{"compound": "H⁻ + C₂F₃⁺ ion-pair channel of gas-phase C₂HF₃ under electron impact", "system": "parent molecule: trifluoroethylene", "method": "PBE0-D3(BJ)//ωB97X-D3(BJ)", "remark": "not checked against measurements; a ground state's spin is unsure", "thermodynamic energy threshold E_thr at 0 K [eV]": 14.10}
{"compound": "gas-phase ion-pair formation e⁻ + Ta(NtBu)(NMe2) → Ta(NtBu)⁺ + NMe2⁻ + e⁻", "method": "r²SCAN-D4//ωB97X-D3(BJ)", "remark": "not checked against measurements; a ground state's spin is unsure", "thermodynamic energy threshold E_thr at 0 K [eV]": 9.98}
{"compound": "gas-phase dissociative ionization e⁻ + InH2(OSiMe3) → InH(OSiMe3) + H⁺ + 2 e⁻", "method": "ωB97M-V//ωB97X-D3(BJ)", "remark": "not checked against measurements", "thermodynamic energy threshold E_thr at 0 K [eV]": 16.42}
{"compound": "gas-phase dissociative electron attachment e⁻ + tBuNH2 → NHtBu⁻ + H", "system": "parent molecule: tert-butylamine", "method": "PBE0-D3(BJ)//ωB97X-D3(BJ)", "remark": "not checked against measurements", "thermodynamic energy threshold E_thr at 0 K [eV]": 3.50}
{"compound": "the gas-phase dissociative electron attachment e⁻ + Si(OMe)3(OPh) → Si(OMe)2(OPh)⁻ + OCH3", "method": "r²SCAN-D4//ωB97X-D3(BJ)", "remark": "not checked against measurements", "thermodynamic energy threshold E_thr at 0 K [eV]": 3.29}
{"compound": "gas-phase dissociative electron attachment e⁻ + MoCpH(CO)3 → MoH(CO)3⁻ + Cp", "method": "ωB97M-V//ωB97X-D3(BJ)", "remark": "not checked against measurements", "thermodynamic energy threshold E_thr at 0 K [eV]": 2.26}
{"compound": "the gas-phase dissociative ionization e⁻ + HfF3(NH3) → HfF3⁺ + NH3 + 2 e⁻", "method": "CCSD(T)//ωB97X-D3(BJ)", "remark": "not checked against measurements", "thermodynamic energy threshold E_thr at 0 K [eV]": 8.92}
{"compound": "the gas-phase dissociative electron attachment e⁻ + MgCl(OMe) → Mg(OMe)⁻ + Cl", "method": "CCSD(T)//ωB97X-D3(BJ)", "remark": "not checked against measurements", "thermodynamic energy threshold E_thr at 0 K [eV]": 3.58}